Task: estimate the rev-vdW-DF2 + harmonic transition-state theory result for hydrogen ingress at the Co/Si-terminated (110) face of CoSi2 (θ_H = 1.2 atoms/nm², lowest surface minimum → lowest subsurface minimum ≤ 2.15 Å deep, tunneling excluded) (remark: not checked against measurements).
Answer: log10 of the rate coefficient in 1/s at 200 °C 2.0, log10 of the rate coefficient in 1/s at 300 °C 4.0 and log10 of the rate coefficient in 1/s at 400 °C 5.3